Computed values

Formula	Functional	Remark	Result
single Cl atom interacting with a free-standing graphene sheet with one C vacancy	r²SCAN+rVV10	r2SCAN+rVV10 missed the one such barrier measured	saddle-point energy for passage through the sheet, relative to the pristine-sheet adatom 2.01 eV
single Si atom on suspended single-layer h-BN containing a double vacancy	rev-vdW-DF2 on r²SCAN+rVV10 geometries	barely checked against measurements; bonds of the sheet break open	lowest-energy-site energy relative to adsorption on the pristine layer -7.95 eV
Cr/1H-MoSe2 free-standing monolayer with a four-Se vacancy cluster made of two adjacent empty columns (one Cr atom)	rev-vdW-DF2 on r²SCAN+rVV10 geometries	the same calculation in r2SCAN+rVV10 missed its lab check	saddle-point energy for permeation through the sheet, relative to an adatom on the pristine sheet -2.19 eV
one Fe atom on free-standing monolayer 1T-SnS2 with two S vacancies, one in each face and as close as they can be	rev-vdW-DF2 on r²SCAN+rVV10 geometries	the same calculation in r2SCAN+rVV10 missed its lab check; a lower state that displaces an atom of the sheet isn't counted	energy change from an adatom on the pristine sheet to the most stable site -0.60 eV